MgCo5MnO12 (space group P1) | r2SCAN+U+rVV10 shifted to the HSE06 gap | index of refraction at 589 nm for light polarized perpendicular to the ab-plane: 2.39 | n (λ = 589 nm, E at 10° to a): 3.04 | real part of the refractive index at 589 nm with the electric field 40° off the b axis: 3.05
TlSnAsF6 (space group P3) | r2SCAN+rVV10 shifted to the HSE06 gap | refractive index at 589 nm (E ⊥ c): 1.82 | nc(589 nm): 1.74
BaIn2ThTe4 (space group P2/m) | r2SCAN+rVV10 shifted to the HSE06 gap | n (λ = 589 nm, E at 48° to a): 3.69 | refractive index n for 589 nm light polarised at 29° to the c axis: 3.86 | real part of the refractive index for E ∥ b at 589 nm: 3.84
RaTe2O6 (space group Cmcm) | r2SCAN shifted to the HSE06 gap | na(589 nm): 2.10 | real part of the refractive index for E ∥ b at 589 nm: 1.98 | nc(589 nm): 2.07
Rb2YPuS4 (space group P2/m) | r2SCAN+rVV10 shifted to the HSE06 gap | refractive index at 589 nm nearly normal to the ab plane: 2.13 | n (λ = 589 nm, E at 4° to a): 2.36 | real part of the refractive index for E ∥ b at 589 nm: 2.41
Cs3Rb2NpS6 (space group C2/m) | r2SCAN shifted to the HSE06 gap+SOC | n (λ = 589 nm, E at 25° to a): 2.21 | real part of the refractive index for E ∥ b at 589 nm: 2.22 | refractive index n for 589 nm light polarised at 44° to the c axis: 2.29
Tl2Mg3Cl8 (space group C2/m) | r2SCAN+rVV10 shifted to the HSE06 gap | real part of the refractive index for E ∥ b at 589 nm: 1.79 | nc(589 nm): 1.80 | n(589 nm) for E ⊥ bc: 1.85
C8H8Cl2O4S (space group P-1) | r2SCAN+rVV10 shifted to the HSE06 gap | n (λ = 589 nm, E at 37° to a): 1.67 | real part of the refractive index at 589 nm with the electric field 36° off the b axis: 1.76 | refractive index n for 589 nm light polarised at 40° to the c axis: 1.77
TbBr3 (space group P63/mmc) | r2SCAN+rVV10 shifted to the HSE06 gap | refractive index at 589 nm (E ⊥ c): 1.79 | nc(589 nm): 1.98
Tl2PbPo2 (space group R-3m) | r2SCAN+rVV10 shifted to the HSE06 gap | refractive index at 589 nm (E ⊥ c): 5.76 | nc(589 nm): 5.69
cobalt(II) pyrovanadate (space group C2/m) | r2SCAN+U shifted to the HSE06 gap | na(589 nm): 2.41 | index of refraction at 589 nm for light polarized perpendicular to the ab-plane: 2.51 | real part of the refractive index for E ∥ b at 589 nm: 2.52
Tl2Ca3O6 (space group Pbam) | r2SCAN shifted to the HSE06 gap | na(589 nm): 2.31 | real part of the refractive index for E ∥ b at 589 nm: 2.40 | nc(589 nm): 2.28
Rb2HgTe2 (space group Ibam) | r2SCAN+rVV10 shifted to the HSE06 gap | na(589 nm): 2.56 | real part of the refractive index for E ∥ b at 589 nm: 2.62 | nc(589 nm): 2.75
SrMg2N2 (space group P-3m1) | r2SCAN shifted to the HSE06 gap | refractive index at 589 nm (E ⊥ c): 2.34 | nc(589 nm): 2.43
Na2NpBr6 (space group P42/mnm) | r2SCAN+rVV10 shifted to the HSE06 gap | refractive index at 589 nm (E ⊥ c): 1.83 | nc(589 nm): 1.86
Ba2FeS3 (space group Pnma) | r2SCAN+rVV10 shifted to the HSE06 gap | na(589 nm): 2.39 | real part of the refractive index for E ∥ b at 589 nm: 2.37 | nc(589 nm): 2.30
RbLuO2 (space group R-3m) | r2SCAN shifted to the HSE06 gap | refractive index at 589 nm (E ⊥ c): 1.91 | nc(589 nm): 1.85
BiPoCl (space group P3m1) | r2SCAN+rVV10 shifted to the HSE06 gap | refractive index at 589 nm (E ⊥ c): 4.32 | nc(589 nm): 3.54
RbPrCr2O8 (space group P-3m1) | r2SCAN shifted to the HSE06 gap | refractive index at 589 nm (E ⊥ c): 1.92 | nc(589 nm): 1.95
RbBi(SO4)2 (space group R-3) | r2SCAN shifted to the HSE06 gap | refractive index at 589 nm (E ⊥ c): 1.74 | nc(589 nm): 1.76
Fr5AuH4 (space group Immm) | r2SCAN+rVV10 shifted to the HSE06 gap | na(589 nm): 2.14 | real part of the refractive index for E ∥ b at 589 nm: 2.13 | nc(589 nm): 2.10
C12H14MoO3Si (space group P-1) | r2SCAN+rVV10 shifted to the HSE06 gap | refractive index n for 589 nm light polarised at 45° to the c axis: 1.90 | n (λ = 589 nm, E at 46° to a): 1.92 | real part of the refractive index at 589 nm with the electric field 16° off the b axis: 2.05
NaCo2(SeO4)2(OH)·H2O (space group Cm) | r2SCAN+U shifted to the HSE06 gap | refractive index n for 589 nm light polarised at 27° to the c axis: 1.76 | real part of the refractive index for E ∥ b at 589 nm: 1.77 | n (λ = 589 nm, E at 52° to a): 1.82
C11H15BF2 (space group P-1) | r2SCAN+rVV10 shifted to the HSE06 gap | n (λ = 589 nm, E at 50° to a): 1.55 | real part of the refractive index at 589 nm with the electric field 8° off the b axis: 1.84 | n (λ = 589 nm, E at 44° to a): 1.85